amorphous Si₂N₂O terminated with 1.7 NH₂, 3.4 OH and 3.4 NH per nm², Al atom (bonded to 3 Cl, and to O of the surface) of intact adsorbed AlCl3, 0.85 nm⁻² coverage | r2SCAN+rVV10 (remark: one small patch, and a learned potential made the glass; the surface is metastable, as it has a lower form; a bond of the surface opens) | min. Al-Cl bond distance: 2.12 angstrom | max. Al-Cl bond distance: 2.18 angstrom | bond length between adsorbate Al and surface O: 1.76 angstrom | Δz above the uppermost heavy atom of the adsorbate-free surface: 1.2 angstrom